Crystal	Space group	Case	Functional	Remark	Result
YTaN2O	Ima2	-	vdW-DF2	-	volume 13.3 Å³ per atom
CsNa$_4$LiBi$_2$	P3m1	-	DFT-HSE06	-	volume 35.7 Å³ per atom
Y$_2$Cu$_3$GaGe$_4$	C222	silver at the copper position ($\mathrm{Ag_{Cu}}$) (4-fold site), 1-in-9 replacement	r²SCAN+SOC	-	density of states within about 0.4 eV of the Fermi level 0.206 states/eV per atom
PtAu2Cu4	I4/mmm	neutral Cu interstitial, 28-atom cell	DFT-r2SCAN	-	density of states within about 0.4 eV of the Fermi level 0.307 states/eV per atom
(11$\bar{2}$0)-oriented Hf$_2$ZrTiN$_4$ surface	P3m1	4.6 Å thick film	DFT-r2SCAN	-	density of states within about 0.2 eV of the Fermi level 0.611 states/eV per atom
(010)-oriented CaNiAl surface	Pbcm	15.0 Å thick film	DFT (LDA)	doubtful: it includes the strain energy of another functional's geometry	surface energy 1.62 J/m²
RhAsTe	P2$_1$3	-	DFT-HSE06	-	theoretical smallest direct gap 1.352 eV
Ni4Au2Cu2Ag	Cm	-	MACE-MPA-0 (machine-learned potential)	-	bulk modulus 143 GPa
cadmium(II) selenide	Fm$\bar{3}$m	nickel at the cadmium position ($\mathrm{Ni_{Cd}}$), 1-in-16 replacement	DFT-PBEsol	-	lattice constant a 5.612 Å; mean distance from the doped site to its 6 nearest neighbours 2.589 Å; change in volume per atom -0.839 %
WMo3S2Se6	Pm	Ta substituting for Mo (site 2 of 3), 1 in 6	optB86b-vdW	doubtful	theoretical widest gap near the Fermi level 0.604 eV
(110)-oriented Ir$_2$CoZn surface	P4mm	7.6 Å thick film	PBEsol+DMFT	-	largest lasting moment of a d shell in the paramagnet 0.877 μB; largest instantaneous moment of a d shell 1.617 μB; mass enhancement of the quasiparticles 1.640
BaSrAgCuO$_4$	Pmmm	-	DFT-PBEsol	-	formation energy -1.67 eV per atom
Pd$_5$Au$_2$Sb	I4/mmm	-	PET-OMat-S (machine-learned potential)	-	elastic constant C44 61.22 GPa; Poisson's ratio (Hill average) 0.392; longitudinal speed of sound in a polycrystal 3.832 km/s; transverse speed of sound in a polycrystal 1.617 km/s; elastic Debye temperature 213.6 K
AgCdInS3	Cm	(010) surface, 4.1 Å film	HISS	-	theoretical smallest direct gap 3.058 eV
lithium uranium bromide Li2UBr6	P-31c, trigonal	freestanding sheet, 2 layers thick	rVV10	not the ground state	largest spin moment on one atom 1.940 μB
platinum triiodide	C2/c	-	DFT (LDA)	-	theoretical gap between filled and empty levels 0.187 eV